First-principles data

[HSE06] hexagonal La2O3 (#164), Cr(La) defect, charge 0, spin 3/2, about Cs symmetry, nucleus: La with 7 O at 2.37 to 2.78 Å, 3.9 Å from the atom with the most spin, mean of 2 alike (remark: hardly checked against measurements for such a metal; the isotropic part lacks core polarization): principal ¹³⁹La hyperfine coupling of smallest magnitude = -0.90 MHz, ¹³⁹La A-tensor principal component (intermediate in magnitude) = -1.25 MHz, ¹³⁹La A-tensor principal component (largest in magnitude) = -1.87 MHz